Calculated properties

amorphous HfO₂ surface with 6.7 F atoms per nm², reaction F* + Hf(NMe2)4 → NMe2* + HfF(NMe2)3 (Hf(NMe2)4 = tetrakis(dimethylamido)hafnium), at a gas pressure of 10 Pa, in a 1.19 nm² simulation cell by transition-state theory on rev-vdW-DF2//r2SCAN+rVV10 (remark: this method missed its lab check on sticking probabilities; crowded by its periodic images; one patch of a glass that a learned potential made; the product can fall back, so it assumes a further step that takes 1 s; the slab has a lower form) -> lg(r_net / s⁻¹) per site, competing pathways excluded, T = 150 °C -0.6, lg(r_net / s⁻¹) per site, competing pathways excluded, T = 250 °C 3.6, lg(r_net / s⁻¹) per site, competing pathways excluded, T = 350 °C 4.0, lg(r_net / s⁻¹) per site, competing pathways excluded, T = 450 °C 3.8
bare W(110), reaction C4H10N* + H2 → BuNH2 + H* at a full inhibitor layer of butylamine (bound by BuNH2 → C4H10N* + ½ H2; 6.1 per nm²), 1.48 nm² cell, gas at 10 Pa by transition-state theory on r2SCAN+rVV10 (remark: this method missed its lab check on layers' densities and losses; a higher saddle may lie on the way; the loss may only thin the layer) -> lg(r_net / s⁻¹) per site, competing pathways excluded, T = 150 °C -9.8, lg(r_net / s⁻¹) per site, competing pathways excluded, T = 250 °C -5.5, lg(r_net / s⁻¹) per site, competing pathways excluded, T = 350 °C -2.5, lg(r_net / s⁻¹) per site, competing pathways excluded, T = 450 °C -0.5
bare (100) face of TiN, reaction [C6H5O]* + Ru(tmm)(CO)3 → [C6H5O]Ru(tmm)(CO)2* + CO (Ru(tmm)(CO)3 = tricarbonyl(trimethylenemethane)ruthenium) at a full inhibitor layer of phenol (bound by phenol → C6H5O* + ½ H2; 5.6 per nm²), less one molecule per cell,, at a gas pressure of 10 Pa, in a 1.78 nm² simulation cell by transition-state theory on optB88-vdW//r2SCAN+rVV10 (remark: not checked against measurements; from a constrained structure, not a true saddle; the final products' energy is unknown; with estimated vibrations) -> lg(r_net / s⁻¹) per site, competing pathways excluded, T = 150 °C -80.8, lg(r_net / s⁻¹) per site, competing pathways excluded, T = 250 °C -65.8, lg(r_net / s⁻¹) per site, competing pathways excluded, T = 350 °C -55.6
1 ML H(fcc)/Ru(0001), reaction RuCp2 → C10H9Ru* + H* (by C-H scission; RuCp2 = bis(cyclopentadienyl)ruthenium), at a gas pressure of 10 Pa, in a 1.01 nm² simulation cell by transition-state theory on r2SCAN+rVV10 (remark: this method missed its lab check on sticking probabilities; another reaction may be faster; assumes that the H is carried off) -> lg(r_net / s⁻¹) per site, competing pathways excluded, T = 150 °C -8.4, lg(r_net / s⁻¹) per site, competing pathways excluded, T = 250 °C -6.8, lg(r_net / s⁻¹) per site, competing pathways excluded, T = 350 °C -5.6, lg(r_net / s⁻¹) per site, competing pathways excluded, T = 450 °C -4.7
amorphous SiO2 with 4.1 OH per nm², reaction O-H* + MoCl5 → O-MoCl4* + HCl at a full inhibitor layer of (dimethylamino)dimethyl(3,3,3-trifluoropropyl)silane (bound by SiMe2(C2H4CF3)(NMe2) + H* → SiC5H10F3* + C2H7N; 2.1 per nm²), less one molecule per cell,, 1.45 nm² cell, gas at 10 Pa by transition-state theory on r2SCAN+rVV10 (remark: not checked against measurements; one patch of a glass that a learned potential made; the slab has a lower form; with estimated vibrations) -> lg(r_net / s⁻¹) per site, competing pathways excluded, T = 250 °C 0.0, lg(r_net / s⁻¹) per site, competing pathways excluded, T = 400 °C -0.2, lg(r_net / s⁻¹) per site, competing pathways excluded, T = 550 °C -0.3